Simulation summary

According to r²SCAN+D4, the (20-1) facet of Sb2AsS2 in C2/m has a surface energy per unit area of 0.24 J/m^2.

According to r²SCAN+rVV10, the (110) facet of Al4GeSb2Te in I-42m has a surface energy per unit area of 0.78 J/m^2.

According to r²SCAN, the (001) surface of Cu16Mg7PtSi8Se24S8 in Cm (remark: may be polar) has a surface energy per unit area of 0.46 J/m^2.

According to r²SCAN, the (110) facet of LaNi4Ru in Cmmm has a surface energy per unit area of 1.77 J/m^2.

According to r²SCAN, the (101) facet of Ir2(SO4)3 in P21/c (remark: may be polar) has a surface energy per unit area of 1.06 J/m^2.

According to r²SCAN, the (012) facet of Ni2PtGa3 in P212121 (NM calculation) has a surface energy per unit area of 1.54 J/m^2.

According to r²SCAN, the (331) facet of YHfIr2 in Fm-3m has a surface energy per unit area of 1.46 J/m^2.

According to r²SCAN, the (001) facet of Pd3Cu22Ag2Au9 in C2/m has a surface energy per unit area of 0.80 J/m^2.

At the r²SCAN level, the (010) facet of BaAg5Al7 in Imm2 shows a surface energy per unit area of 0.95 J/m^2.

According to r²SCAN, the (102) facet of ZnBe(CN2)2 in I-42d has a surface energy per unit area of 0.67 J/m^2.

At the GGA-PBEsol level, the (111) surface of V3Ni2Si in Fd-3m (no spin) shows a surface energy per unit area of 2.61 J/m^2.

At the r²SCAN+rVV10 level, the (011) facet of LiSr2CuAs2 in Pmmn shows a surface energy per unit area of 0.89 J/m^2.

At the r²SCAN level, the (10-10) facet of V2GaC in P63/mmc shows a surface energy per unit area of 2.09 J/m^2.

According to r²SCAN, the (112) facet of beta-CdP2 in P43212 has a surface energy per unit area of 0.67 J/m^2.

At the r²SCAN level, the (201) facet of Pt27Cu5 in Cmmm shows a surface energy per unit area of 1.71 J/m^2.

According to r²SCAN+U+rVV10, the (001) surface of LiCrF6 in P-1 has a surface energy per unit area of 0.12 J/m^2.

At the r²SCAN level, the (001) facet of HfZr2Si in P42/n shows a surface energy per unit area of 1.95 J/m^2.

According to r²SCAN, the (1-10) facet of SrLa3Cr2Ru2O12 in P1 has a surface energy per unit area of 1.49 J/m^2.

At the DFT-LDA level, the (0001) surface of AgBi2Te4 in R-3m shows a surface energy per unit area of 0.21 J/m^2.

According to r²SCAN, the (100) facet of LaNbO4 in Cmc21 has a surface energy per unit area of 1.03 J/m^2.

According to r²SCAN, the (20-3) surface of CaSc4O6 in C2/m has a surface energy per unit area of 1.42 J/m^2.

At the r²SCAN+rVV10 level, the (10-14) facet of BaW3N6 in P63/mcm shows a surface energy per unit area of 0.65 J/m^2.

According to r²SCAN+D4, the (001) facet of Ti2NbCl3 in C2/m has a surface energy per unit area of 0.11 J/m^2.

At the r²SCAN+rVV10 level, the (110) facet of MgZnSn2As4 in I-4 shows a surface energy per unit area of 0.78 J/m^2.

According to r²SCAN, the (11-20) surface of Hf2W3Ru in R-3m has a surface energy per unit area of 3.06 J/m^2.

According to r²SCAN, the (21-1) facet of HgCd3Nb4O14 in C2 has a surface energy per unit area of 0.96 J/m^2.

At the r²SCAN level, the (10-1) facet of Rb16B8O21 in P1 shows a surface energy per unit area of 0.38 J/m^2.

At the r²SCAN level, the (10-2) facet of Mg3Zn5Pt4O16 in P2 (remark: may be polar) shows a surface energy per unit area of 1.86 J/m^2.

At the r²SCAN level, the (112) surface of LaFe9Si4 in I4/mcm shows a surface energy per unit area of 1.97 J/m^2.

At the r²SCAN level, the (210) facet of LaLu(BO3)2 in P-1 shows a surface energy per unit area of 0.75 J/m^2.

At the r²SCAN level, the (01-15) facet of Sc4N3 in R-3m shows a surface energy per unit area of 1.58 J/m^2.

According to r²SCAN, the (100) surface of MgSc8(SH)6Se2S8 in C2 has a surface energy per unit area of 0.42 J/m^2.